{"compound": "LiOsO₄", "space_group": "P-1", "method": "r²SCAN", "formation energy [eV/atom]": -1.3}
{"compound": "melilite-type Ba₂CuGe₂O₇", "method": "r²SCAN", "formation energy [eV/atom]": -2.2}